## Ti2ZnGa (space group I4/mmm)
WC+SOC results
calculated band gap: 0.00 eV

## CsAuZnSe2 (space group Cmme)
DSH results
calculated band gap: 3.47 eV

## YAg2In4 (space group P4/mmm), on the lattice of ScAg2In4
HISS results
calculated band gap: 0.00 eV

## AgYSe2 (space group P2/m)
hybrid DFT (HSE06) results
calculated band gap: 2.20 eV

## Cu2Mg2Ba (space group I4/mmm)
HSE03+SOC results
calculated band gap: 0.00 eV

## PbGeTe4 (space group I422), (001)-plane biaxial strain: +0.5%
hybrid DFT (HSE06) results
calculated band gap: 0.00 eV

## Sn4SiGe5 (space group Imm2)
r²SCAN+rVV10 results
calculated band gap: 0.00 eV

## AgZrTi (space group I4mm)
optB88-vdW results
calculated band gap: 0.00 eV

## Li2AuGe (space group F-43m)
hybrid DFT (HSE06) results
calculated band gap: 0.00 eV

## LiRh2Ge (space group Fm-3m)
DFT (r2SCAN) results
calculated band gap: 0.00 eV

## SnCa2Te3 (space group P-3m1)
hybrid DFT (HSE06) results
calculated band gap: 1.78 eV

## AlGaAsN (space group R3m)
TASK results
calculated band gap: 0.00 eV

## WNb3Ta2C6 (space group P3m1)
HSEsol results
calculated band gap: 0.00 eV

## CuAl2-type diiron boride
HSEsol results
calculated band gap: 0.00 eV
experiment: band gap 0 eV (a metal, no gap)

## In2YCsI4Br2 (space group P1), uniaxial [001] strain of +2%, laterally clamped
evGW0@r²SCAN results
calculated band gap: 4.14 eV

## Ni3RuLu2 (space group R-3m), (10-10)-plane biaxial strain: -3.6%
rev-vdW-DF2 results
calculated band gap: 0.00 eV

## RhTi2 (space group I4/mmm), uniaxial [001] strain of -3%, laterally clamped
hybrid DFT (HSE06) results
calculated band gap: 0.00 eV
experiment: unstrained RhTi2 (phase not stated): band gap 0 eV (a metal, no gap)

## Cd5Mg2STe6 (space group R3m), (0001)-plane biaxial strain: +1.2%
B3LYP+SOC results
calculated band gap: 1.12 eV

## Ga3PAsSb (space group Cm), lattice parameters set to Al3PAsSb values
hybrid DFT (HSE06) results
calculated band gap: 1.09 eV

## strontium iodide (space group P-62m), lattice parameters set to BaI2 values
hybrid DFT (HSE06) results
calculated band gap: 3.89 eV

## AlGa3As4 (space group P-4m2)
DD-r²SCANH+SOC results
calculated band gap: 1.66 eV
experiment: Ga0.75Al0.25As (alloy, F-43m): band gap 1.81 eV (film, 300 K, direct, reflectivity)

## Al2NiRu2Ti (space group Cmmm)
WC results
calculated band gap: 0.00 eV

## GeSnSe2 (space group P4/mmm)
DFT-PBEsol results
calculated band gap: 0.00 eV

## Tl3YAc2Te6 (space group C2/m)
hybrid DFT (HSE06) results
calculated band gap: 1.62 eV